[transition-state theory on optB88-vdW//r²SCAN+rVV10 (no better than guessing on published processes)] TiN(100) (bare) vs. a-Si3N4 (NH2: 4.3 nm⁻², NH: 4.3 nm⁻²), initial uptake of RuO4 after the inhibitor isopropanol (100 Pa; a layer with a one-molecule gap in each cell wherever it stays), precursor gas at 10 Pa (remark: r2SCAN+rVV10 missed its lab check on sticking probabilities; first steps on ideal surfaces, not a film's selectivity; one patch of a glass that a learned potential made; the slab has a lower form; this approach missed its lab check on selectivity; uptake on Si3N4 is rough; uptake on TiN(100) is rough): base-10 logarithm of the TiN(100)-to-Si3N4 uptake rate ratio at 150 °C = 7.9, base-10 logarithm of the TiN(100)-to-Si3N4 uptake rate ratio at 250 °C = 7.3